When the Zr₆Ru₇Al₁₆ (110) surface in Fm3̄m is calculated with r²SCAN, the surface energy is 1.95 J/m2.
We ran r²SCAN on the Zr₂Ta₃Ge₄ (021) surface in Pnma and found that its surface energy is 1.98 J/m2.
We ran r²SCAN on the (100) surface of Ba3Sn2 in P43212 and found that its surface energy is 0.59 J/m2.
We ran r²SCAN on the Zr₂Ni₃Ga₅ (010) surface in Cmc2₁ (nonmagnetic calculation) and found that its surface energy is 1.48 J/m2.
We ran r²SCAN on the Ta₆Zn₇ (011̄2) surface in R3̄m and found that its surface energy is 2.39 J/m2.
When the Zr₃SiO (130) surface in Cmcm is calculated with r²SCAN, the surface energy is 1.55 J/m2.
We ran r²SCAN on the Th₂Al₃Si (102) surface in Pmm2 and found that its surface energy is 1.15 J/m2.
We ran LDA on the B19 MoIr (001) surface in Pmma and found that its surface energy is 2.95 J/m2.
When the MnSn(BO₃)₂ (011̄2) surface in R3̄ is calculated with r2SCAN+U, the surface energy is 0.96 J/m2.
We ran r2SCAN+rVV10 on the (10-1) surface of Cu2InGaTe2Se2 in C2 and found that its surface energy is 0.76 J/m2.
We ran r²SCAN on the CaY₂Ga₆ (303̄2) surface in P6/mmm and found that its surface energy is 1.18 J/m2.
We ran r²SCAN on the RhCu₃ (112) surface in I4/mmm and found that its surface energy is 1.72 J/m2.
When a (101̄0) slab of ZrN (zirconium nitride) in P6₃/mmc is calculated with GGA-PBEsol, the surface energy is 2.18 J/m2.
When the C14 Mo₂Co₃Si (202̄1) surface is calculated with r²SCAN, the surface energy is 2.77 J/m2.
We ran r²SCAN on the anti-Th3P4-type Y₄Sb₃ (411) surface and found that its surface energy is 0.95 J/m2.
When the SrAlSiH (112̄0) surface in P3m1 is calculated with r²SCAN, the surface energy is 1.00 J/m2.
When the La₂PdCu₃ (110) surface in Fmmm is calculated with r²SCAN, the surface energy is 1.03 J/m2.
When the ordered inverse spinel zinc orthostannate (110) surface in P4₁22 is calculated with r2SCAN+rVV10, the surface energy is 1.42 J/m2.
When a (131) slab of CaFe₂O₄ (calcium ferrite) in Cmcm is calculated with r2SCAN+U, the surface energy is 1.06 J/m2.
When the Pb₁₈ZrTiO₂₂ (112) surface in I4 is calculated with r2SCAN+rVV10 (remark: may be polar), the surface energy is 0.61 J/m2.
We ran r²SCAN on the Pd₆InBi (112) surface in P4/mmm and found that its surface energy is 1.16 J/m2.
When the 4H-barium ruthenate (101̄2) surface is calculated with r²SCAN, the surface energy is 1.14 J/m2.
We ran r²SCAN on the (001) surface of BiCuS in P1 and found that its surface energy is 0.29 J/m2.
When the Ho₅Tl₄ (213̄2) surface in P6₃/mcm is calculated with r²SCAN, the surface energy is 1.07 J/m2.
When the Zr₂Be₁₇ (101̄4) surface in R3̄m is calculated with r2SCAN+rVV10, the surface energy is 3.01 J/m2.
We ran r²SCAN on the (10-12) surface of Hf3IrCu2 in P-3m1 and found that its surface energy is 1.86 J/m2.
When the Zr₅Ge₃ (112̄2) surface in P6₃/mcm is calculated with GGA-PBEsol, the surface energy is 1.92 J/m2.
When the C15 CaPt₂ (211) surface in Fd3̄m is calculated with GGA-PBEsol, the surface energy is 1.55 J/m2.
When the Ag₈Hg₄CoGe₃O₁₆ (110) surface in C2 is calculated with r²SCAN, the surface energy is 0.57 J/m2.
We ran r²SCAN on the CuZn₃InS₅ (011) surface in C222₁ and found that its surface energy is 0.54 J/m2.
When the (103) surface of ThSi2 in I41/amd is calculated with r²SCAN, the surface energy is 0.90 J/m2.
When the Ho₂Ir₂Zn (112) surface in Immm is calculated with r²SCAN, the surface energy is 1.41 J/m2.